Within r2SCAN+rVV10, Hf2MoO6 (space group P2_1/c) (nonmagnetic calculation) is found to have a theoretical bandgap energy of 0.09 eV.
Within r2SCAN+U, α-chromic oxide is found to have a theoretical bandgap energy of 3.03 eV. In experiments on it, the band gap is 3.4 eV.
Within r²SCAN, GdIr2Ga2 (space group P4/nmm) is found to have a theoretical bandgap energy of 0.00 eV.
Li12Mo5O17 (space group P-1) was studied in HSE, where its theoretical bandgap energy equals 1.08 eV.